Relaxed structures from a DFT study of the reaction Ga(C2H5)3(g) + NH2* → NH(Ga(C2H5)2)* + C2H6(g) (exchange with a surface group; the two bonds swap partners) at a surface In atom on otherwise clean InN(10-10)

They can include metastable forms and reference structures, such as a clean host or a free molecule. Learned potentials proposed many of the starting structures, and made any amorphous part.

A slab (C6GaH34In48N49), relaxed in r2SCAN+rVV10 with the first 48 atoms held:
138
Lattice="14.1508 0 0 0 11.4112 0 0 0 27.5" pbc="T T F"
H 0 5.147 6
H 3.538 5.147 6
H 7.075 5.147 6
H 10.613 5.147 6
H 0 10.852 6
H 3.538 10.852 6
H 7.075 10.852 6
H 10.613 10.852 6
H 0 2.487 6.701
H 3.538 2.487 6.701
H 7.075 2.487 6.701
H 10.613 2.487 6.701
H 0 8.193 6.701
H 3.538 8.193 6.701
H 7.075 8.193 6.701
H 10.613 8.193 6.701
In 0 0 7.658
In 3.538 0 7.658
In 7.075 0 7.658
In 10.613 0 7.658
N 0 2.165 7.658
N 3.538 2.165 7.658
N 7.075 2.165 7.658
N 10.613 2.165 7.658
In 0 5.706 7.658
In 3.538 5.706 7.658
In 7.075 5.706 7.658
In 10.613 5.706 7.658
N 0 7.87 7.658
N 3.538 7.87 7.658
N 7.075 7.87 7.658
N 10.613 7.87 7.658
In 1.769 2.853 8.68
In 5.307 2.853 8.68
In 8.844 2.853 8.68
In 12.382 2.853 8.68
N 1.769 5.018 8.68
N 5.307 5.018 8.68
N 8.844 5.018 8.68
N 12.382 5.018 8.68
In 1.769 8.558 8.68
In 5.307 8.558 8.68
In 8.844 8.558 8.68
In 12.382 8.558 8.68
N 1.769 10.723 8.68
N 5.307 10.723 8.68
N 8.844 10.723 8.68
N 12.382 10.723 8.68
N 1.778 2.138 10.704
N 5.303 2.131 10.695
N 8.836 2.142 10.709
N 12.391 2.136 10.707
In 1.764 5.649 10.735
In 5.306 5.666 10.719
In 8.845 5.65 10.736
In 12.382 5.651 10.741
N 1.768 7.83 10.703
N 5.308 7.841 10.703
N 8.843 7.831 10.705
N 12.38 7.833 10.704
In 1.764 11.372 10.733
In 5.306 11.368 10.729
In 8.849 11.372 10.733
In 12.384 11.367 10.737
In 0.017 2.842 11.723
In 3.548 2.836 11.734
In 7.05 2.838 11.716
In 10.617 2.843 11.698
In 3.534 8.55 11.692
In 7.077 8.554 11.693
In 10.614 8.552 11.697
In 14.149 8.552 11.698
N 0 4.997 11.767
N 3.555 4.998 11.752
N 7.059 4.999 11.766
N 10.607 4.999 11.776
N -0.001 10.706 11.767
N 3.538 10.7 11.752
N 7.077 10.704 11.757
N 10.612 10.706 11.768
N 0.007 2.12 13.794
N 10.617 2.117 13.785
N 3.544 2.155 13.773
N 7.054 2.152 13.783
In 3.478 5.638 13.822
In 7.104 5.655 13.834
N 0 7.816 13.778
N 3.556 7.801 13.781
N 7.06 7.811 13.79
N 10.604 7.82 13.783
In 3.521 11.409 13.839
In 7.092 11.404 13.849
In 0.014 5.654 13.886
In 10.613 5.664 13.894
In 10.617 11.373 13.886
In 14.148 11.378 13.885
In 8.842 2.992 14.532
In 1.776 8.692 14.54
In 5.298 8.748 14.514
In 8.837 8.711 14.542
In 12.384 8.698 14.545
In 12.392 2.994 14.562
In 1.765 2.942 14.702
N 5.299 4.928 14.784
N 1.772 5.016 14.829
N 8.831 5.017 14.84
N 12.383 5.02 14.824
N 1.777 10.713 14.797
N 8.836 10.732 14.822
N 12.382 10.718 14.828
N 5.308 10.764 14.797
In 5.284 2.771 14.854
H 5.284 5.266 15.748
H 2.388 1.328 16.279
H 5.378 0.751 16.404
N 5.313 1.721 16.75
H 2.499 3.135 16.797
C 2.208 2.101 17.041
H 14.14 2.21 17.106
H 6.199 1.899 17.218
H 4.099 10.226 17.162
H 2.427 10.447 17.615
C 0.86 1.977 17.737
H 3.857 4.832 17.653
H 5.57 4.411 17.786
C 3.423 10.261 18.024
H 0.716 0.955 18.093
Ga 3.871 1.759 18.225
C 4.659 4.603 18.366
H 3.414 9.264 18.48
H 0.805 2.641 18.601
H 4.841 5.517 18.94
C 3.843 11.351 19.012
C 4.308 3.405 19.251
H 4.836 11.133 19.42
H 5.133 3.2 19.941
H 3.45 3.655 19.884
H 3.166 11.36 19.873

A slab (C6GaH34In48N49), relaxed in r2SCAN+rVV10 with the first 48 atoms held:
138
Lattice="14.1508 0 0 0 11.4112 0 0 0 27.5" pbc="T T F"
H 0 5.147 6
H 3.538 5.147 6
H 7.075 5.147 6
H 10.613 5.147 6
H 0 10.852 6
H 3.538 10.852 6
H 7.075 10.852 6
H 10.613 10.852 6
H 0 2.487 6.701
H 3.538 2.487 6.701
H 7.075 2.487 6.701
H 10.613 2.487 6.701
H 0 8.193 6.701
H 3.538 8.193 6.701
H 7.075 8.193 6.701
H 10.613 8.193 6.701
In 0 0 7.658
In 3.538 0 7.658
In 7.075 0 7.658
In 10.613 0 7.658
N 0 2.165 7.658
N 3.538 2.165 7.658
N 7.075 2.165 7.658
N 10.613 2.165 7.658
In 0 5.706 7.658
In 3.538 5.706 7.658
In 7.075 5.706 7.658
In 10.613 5.706 7.658
N 0 7.87 7.658
N 3.538 7.87 7.658
N 7.075 7.87 7.658
N 10.613 7.87 7.658
In 1.769 2.853 8.68
In 5.307 2.853 8.68
In 8.844 2.853 8.68
In 12.382 2.853 8.68
N 1.769 5.018 8.68
N 5.307 5.018 8.68
N 8.844 5.018 8.68
N 12.382 5.018 8.68
In 1.769 8.558 8.68
In 5.307 8.558 8.68
In 8.844 8.558 8.68
In 12.382 8.558 8.68
N 1.769 10.723 8.68
N 5.307 10.723 8.68
N 8.844 10.723 8.68
N 12.382 10.723 8.68
N 1.778 2.137 10.703
N 5.303 2.131 10.694
N 8.836 2.141 10.709
N 12.39 2.136 10.707
In 1.765 5.649 10.735
In 5.306 5.666 10.719
In 8.845 5.65 10.737
In 12.381 5.65 10.741
N 1.768 7.83 10.703
N 5.308 7.841 10.703
N 8.843 7.831 10.705
N 12.38 7.833 10.703
In 1.764 11.371 10.733
In 5.306 11.367 10.729
In 8.849 11.372 10.732
In 12.385 11.367 10.738
In 0.017 2.841 11.721
In 3.548 2.836 11.731
In 7.051 2.838 11.715
In 10.618 2.842 11.698
In 3.534 8.549 11.692
In 7.077 8.553 11.693
In 10.614 8.551 11.697
In 14.149 8.552 11.697
N 0 4.997 11.765
N 3.556 4.998 11.753
N 7.058 4.999 11.769
N 10.606 4.998 11.776
N 0 10.706 11.769
N 3.538 10.699 11.753
N 7.077 10.703 11.756
N 10.613 10.706 11.768
N 0.005 2.119 13.791
N 10.618 2.116 13.786
N 3.543 2.156 13.77
N 7.056 2.152 13.779
In 3.479 5.638 13.823
In 7.103 5.653 13.837
N -0.001 7.816 13.777
N 3.557 7.801 13.781
N 7.059 7.81 13.791
N 10.604 7.82 13.784
In 3.521 11.408 13.84
In 7.093 11.404 13.847
In 0.012 5.654 13.885
In 10.612 5.663 13.894
In 0 11.377 13.889
In 10.619 11.372 13.886
In 8.842 2.99 14.534
In 1.776 8.69 14.539
In 8.837 8.71 14.543
In 12.384 8.698 14.546
In 5.299 8.751 14.514
In 12.393 2.994 14.562
In 1.763 2.942 14.699
In 5.285 2.768 14.847
N 5.297 4.927 14.797
N 1.771 5.017 14.824
N 8.83 5.015 14.841
N 12.382 5.019 14.823
N 1.78 10.711 14.804
N 8.836 10.731 14.819
N 12.383 10.717 14.828
N 5.309 10.767 14.797
H 5.287 5.269 15.76
H 2.451 1.365 16.266
H 5.392 0.76 16.419
N 5.322 1.734 16.749
H 2.404 3.167 16.822
H 14.127 1.983 17.041
C 2.194 2.107 17.035
H 6.206 1.93 17.215
H 4.387 10.27 17.391
H 2.66 10.498 17.544
C 0.848 1.849 17.697
H 0.802 0.821 18.061
C 3.576 10.349 18.123
Ga 3.883 1.865 18.219
H 4.912 4.193 18.383
H 0.704 2.511 18.553
H 3.494 9.381 18.631
H 2.449 4.633 18.728
C 3.824 0.089 19.101
C 4.333 3.592 19.099
C 3.113 4.391 19.563
H 4.755 11.339 19.654
H 3.032 0.115 19.858
H 5.005 3.412 19.945
H 3.386 5.34 20.036
H 2.52 3.829 20.29

A slab (C6GaH34In48N49), relaxed in r2SCAN+rVV10 with the first 48 atoms held:
138
Lattice="14.1508 0 0 0 11.4112 0 0 0 27.5" pbc="T T F"
H 0 5.147 6
H 3.538 5.147 6
H 7.075 5.147 6
H 10.613 5.147 6
H 0 10.852 6
H 3.538 10.852 6
H 7.075 10.852 6
H 10.613 10.852 6
H 0 2.487 6.701
H 3.538 2.487 6.701
H 7.075 2.487 6.701
H 10.613 2.487 6.701
H 0 8.193 6.701
H 3.538 8.193 6.701
H 7.075 8.193 6.701
H 10.613 8.193 6.701
In 0 0 7.658
In 3.538 0 7.658
In 7.075 0 7.658
In 10.613 0 7.658
N 0 2.165 7.658
N 3.538 2.165 7.658
N 7.075 2.165 7.658
N 10.613 2.165 7.658
In 0 5.706 7.658
In 3.538 5.706 7.658
In 7.075 5.706 7.658
In 10.613 5.706 7.658
N 0 7.87 7.658
N 3.538 7.87 7.658
N 7.075 7.87 7.658
N 10.613 7.87 7.658
In 1.769 2.853 8.68
In 5.307 2.853 8.68
In 8.844 2.853 8.68
In 12.382 2.853 8.68
N 1.769 5.018 8.68
N 5.307 5.018 8.68
N 8.844 5.018 8.68
N 12.382 5.018 8.68
In 1.769 8.558 8.68
In 5.307 8.558 8.68
In 8.844 8.558 8.68
In 12.382 8.558 8.68
N 1.769 10.723 8.68
N 5.307 10.723 8.68
N 8.844 10.723 8.68
N 12.382 10.723 8.68
N 1.777 2.138 10.702
N 5.303 2.13 10.694
N 8.836 2.141 10.709
N 12.39 2.136 10.707
In 1.765 5.649 10.735
In 8.845 5.65 10.737
In 5.305 5.666 10.72
In 12.381 5.651 10.741
N 1.768 7.83 10.703
N 5.308 7.841 10.703
N 8.844 7.83 10.705
N 12.381 7.833 10.704
In 1.765 11.372 10.733
In 5.305 11.367 10.729
In 8.851 11.372 10.732
In 12.386 11.368 10.738
In 0.017 2.843 11.721
In 3.547 2.837 11.731
In 7.051 2.837 11.715
In 10.617 2.842 11.698
In 3.534 8.548 11.693
In -0.001 8.552 11.698
In 7.078 8.551 11.693
In 10.614 8.551 11.698
N 0 4.998 11.767
N 3.555 4.999 11.755
N 7.058 4.999 11.769
N 10.606 4.999 11.777
N 0.002 10.705 11.769
N 3.538 10.698 11.753
N 7.078 10.702 11.754
N 10.614 10.706 11.769
In 3.524 0 13.839
N 0.006 2.122 13.789
N 10.617 2.117 13.785
N 3.541 2.157 13.766
N 7.055 2.151 13.779
In 3.475 5.636 13.826
In 7.102 5.652 13.838
N 0.001 7.819 13.779
N 3.555 7.8 13.782
N 7.06 7.808 13.79
N 10.606 7.821 13.785
In 7.096 11.402 13.843
In 0.011 5.656 13.886
In 10.611 5.663 13.896
In 0.003 11.381 13.887
In 10.621 11.373 13.887
In 8.841 2.99 14.534
In 1.776 8.692 14.543
In 5.299 8.747 14.514
In 8.837 8.71 14.542
In 12.385 8.701 14.548
In 12.393 2.995 14.557
In 1.763 2.946 14.71
In 5.281 2.766 14.844
N 5.296 4.925 14.799
N 1.767 5.021 14.832
N 8.83 5.015 14.843
N 12.382 5.02 14.825
N 1.784 10.714 14.806
N 8.838 10.731 14.82
N 12.387 10.722 14.832
N 5.312 10.762 14.792
H 5.283 5.266 15.762
H 2.232 1.272 16.253
H 5.491 0.74 16.363
N 5.315 1.69 16.727
H 2.712 3.031 16.76
C 2.186 2.093 16.983
H 6.145 1.951 17.255
H 0.176 2.984 17.264
H 4.216 10.423 17.476
H 1.711 10.556 17.603
C 0.86 2.255 17.718
H 0.338 1.297 17.761
Ga 3.805 1.415 18.111
H 5.281 4.174 18.131
H 3.561 4.53 18.269
C 3.728 10.858 18.357
C 2.307 10.304 18.485
H 2.295 9.212 18.587
H 1.013 2.588 18.748
C 4.437 4.189 18.831
H 4.332 10.567 19.223
H 1.79 10.709 19.359
C 4.209 2.815 19.462
H 4.658 4.964 19.571
H 5.091 2.514 20.038
H 3.39 2.87 20.187

A slab (C4GaH28In48N49), relaxed in r2SCAN+rVV10 with the first 48 atoms held:
130
Lattice="14.1508 0 0 0 11.4112 0 0 0 27.5" pbc="T T F"
H 0 5.147 6
H 3.538 5.147 6
H 7.075 5.147 6
H 10.613 5.147 6
H 0 10.852 6
H 3.538 10.852 6
H 7.075 10.852 6
H 10.613 10.852 6
H 0 2.487 6.701
H 3.538 2.487 6.701
H 7.075 2.487 6.701
H 10.613 2.487 6.701
H 0 8.193 6.701
H 3.538 8.193 6.701
H 7.075 8.193 6.701
H 10.613 8.193 6.701
In 0 0 7.658
In 3.538 0 7.658
In 7.075 0 7.658
In 10.613 0 7.658
N 0 2.165 7.658
N 3.538 2.165 7.658
N 7.075 2.165 7.658
N 10.613 2.165 7.658
In 0 5.706 7.658
In 3.538 5.706 7.658
In 7.075 5.706 7.658
In 10.613 5.706 7.658
N 0 7.87 7.658
N 3.538 7.87 7.658
N 7.075 7.87 7.658
N 10.613 7.87 7.658
In 1.769 2.853 8.68
In 5.307 2.853 8.68
In 8.844 2.853 8.68
In 12.382 2.853 8.68
N 1.769 5.018 8.68
N 5.307 5.018 8.68
N 8.844 5.018 8.68
N 12.382 5.018 8.68
In 1.769 8.558 8.68
In 5.307 8.558 8.68
In 8.844 8.558 8.68
In 12.382 8.558 8.68
N 1.769 10.723 8.68
N 5.307 10.723 8.68
N 8.844 10.723 8.68
N 12.382 10.723 8.68
N 1.775 2.136 10.698
N 5.3 2.132 10.689
N 8.832 2.138 10.706
N 12.385 2.137 10.711
In 1.762 5.648 10.734
In 8.849 5.649 10.735
In 12.382 5.645 10.742
In 5.306 5.666 10.717
N 1.767 7.832 10.704
N 5.31 7.843 10.704
N 8.847 7.832 10.705
N 12.382 7.83 10.702
In 1.77 11.373 10.735
In 5.306 11.374 10.727
In 8.846 11.372 10.736
In 12.388 11.37 10.74
In 0.017 2.835 11.724
In 3.547 2.841 11.731
In 7.045 2.84 11.719
In 10.607 2.836 11.708
N 3.552 5.005 11.746
In 3.533 8.545 11.685
In 7.082 8.552 11.686
In 10.619 8.552 11.696
In 14.148 8.554 11.696
N 0.002 4.993 11.77
N 7.061 5.001 11.754
N 10.608 4.993 11.774
N 0.008 10.708 11.778
N 3.549 10.696 11.774
N 7.066 10.702 11.778
N 10.613 10.707 11.771
In 3.484 0.047 13.829
In 7.137 0.039 13.846
N 0.003 2.12 13.802
N 10.603 2.117 13.8
N 3.534 2.18 13.76
N 7.042 2.171 13.766
In 3.486 5.605 13.823
In 7.107 5.615 13.83
N 0.001 7.814 13.774
N 3.546 7.786 13.778
N 7.077 7.789 13.782
N 10.612 7.81 13.778
In 0.013 5.651 13.887
In 10.611 5.651 13.893
In 0.006 11.378 13.901
In 10.627 11.374 13.892
In 5.307 8.628 14.515
In 1.77 8.688 14.535
In 8.85 8.699 14.537
In 12.385 8.692 14.547
In 8.816 2.978 14.572
In 12.383 2.994 14.559
In 1.769 2.961 14.693
N 5.308 10.688 14.736
N 5.302 4.918 14.781
N 1.77 5.03 14.848
N 8.837 5.012 14.843
N 12.384 5.018 14.826
N 1.792 10.707 14.834
N 8.844 10.715 14.815
N 12.389 10.711 14.834
In 5.287 2.725 15
H 5.301 5.269 15.742
H 5.331 11.172 15.664
H 2.122 1.321 16.246
N 5.395 1.488 16.616
H 2.431 3.046 16.901
C 2.167 1.998 17.118
H 0.02 2.276 17.542
Ga 4.012 1.327 17.748
C 0.931 1.866 17.994
H 0.734 0.815 18.211
H 1.07 2.38 18.946
C 4.029 0.521 19.55
H 4.841 11.202 19.591
H 3.094 11.388 19.708
H 5.162 2.117 20.513
C 4.216 1.586 20.636
H 3.419 2.334 20.613
H 4.215 1.148 21.638
